Computed values

Q: What does MACE-MPA-0 (machine-learned potential) give for an intermetallic Hf5Ru4Zn(101) slab in P4/mmm, No. 123 (12.6 Å thick film)?
A: The surface energy is 2.4 J m⁻².

Q: What does HSE06 give for a (100)-oriented surface of cadmium zinc telluride Cd2ZnTe3 in C2, No. 5 (6.7 Å thick film)?
A: The surface energy is 0.3 J m⁻².